First-principles data

- cubic strontium fluoride SrF2 (space group Fm-3m), fluorite-type structure, in tension along [110], other stresses relaxed: r2SCAN volume change (at 1% tensile strain) 0.4 %, volume change (at 2.5% tensile strain) 1.1 %, volume change (at 5% tensile strain) 2.2 %, volume change (at 7.5% tensile strain) 3.4 %, volume change (at 10% tensile strain) 4.8 %, volume change (at 12.5% tensile strain) 6.3 %
- silver in place of an iridium atom in amorphous Ir45Ta55, mean over sites: RPBE on r2SCAN geometries (remark: the same calculation in r2SCAN missed its lab check; a learned potential made the glass; only 2 sites gave a value; sites were chosen for an easy hop of the host's atom) activation energy of the vacancy hop relative to Ir's own (barrier difference less binding) -0.40 eV
- amorphous ternary oxide containing gallium and zinc in a mole ratio of 1 to 5, O atom (bonded to 4 Zn; 3.01 Å from the defect) at interstitial H (charge -1; as H on metal; nearest metals Zn at 1.6 Å, Zn at 1.7 Å, Zn at 3.1 Å, Zn at 3.5 Å and Ga at 3.5 Å): r2SCAN (remark: such values missed their lab check; a learned potential made the glass; usually not the lowest form at this charge; includes a lasting rearrangement of the glass) quadrupole coupling C_Q of ¹⁷O 2.27 MHz, field-gradient asymmetry η 0.76
- alpha-Al2O3 (space group R-3c), gallium–hafnium complex (Ga_{Al}–Hf_{Al}), charge -1, atom: Ga with 3 O at 1.93 Å, part of the defect: r2SCAN ΔSCF (remark: such values missed their lab check, which had only other elements) core-level Ga 2p binding-energy shift (relative to Ga on Al's site at charge 0) -2.16 eV, initial-state part of the Ga 2p shift (relative to Ga on Al's site at charge 0) -1.57 eV, final-state (screening) part of the Ga 2p shift (relative to Ga on Al's site at charge 0) -0.59 eV
- baddeleyite-type HfO2, scandium–copper complex (Sc_{Hf}–Cu_{i}), charge -1, spin 1/2, about C1 symmetry, nucleus: Cu with 3 O at 1.94 to 2.27 Å, 1 Sc at 2.58 Å and 3 Hf at 2.58 to 2.75 Å, part of the defect and with the most spin: PBEsol on HSE06 geometries (remark: this charge is never the stable one) net spin on the atom (in its Voronoi cell) 0.251 electrons
- gas-phase dissociative ionization e⁻ + Mg(iPr)2 → Mg(iPr) + iPr⁺ + 2 e⁻: B2GP-PLYP-D3(BJ)//ωB97X-D3(BJ) (remark: not checked against measurements) thermochemical threshold energy at 0 K 9.33 eV
- Y2Si2O7 in non-crystalline form, one H2 molecule, at one cell's lowest site, centred 2.49 Å from the nearest atom of the undisturbed glass, closest contact H to O 2.18 Å: PBE0-D3(BJ) on r2SCAN+rVV10 geometries (remark: not checked against measurements; a learned potential made the glass) solution energy (from the free gas, negative if bound) -0.12 eV
- the aqueous cleavage of the Si-Si bond of Si(SiH3)(OH)2-SiH3 (a cluster model of silicon) by F⁻, no further explicit waters, etchant at 1 mol/L, associative path: ωB97M-V/SMD//B3LYP-D4 (remark: this method missed its lab check; with so few waters the barrier may be far off) gas-phase electronic part of the Gibbs energy barrier at 25 °C -39.6 kJ/mol, continuum solvation part of the Gibbs energy barrier at 25 °C 42.7 kJ/mol, zero-point part of the Gibbs energy barrier at 25 °C 6.9 kJ/mol, thermal enthalpy part of the Gibbs energy barrier at 25 °C -2.8 kJ/mol, entropic (-TΔS) part of the Gibbs energy barrier at 25 °C 7.3 kJ/mol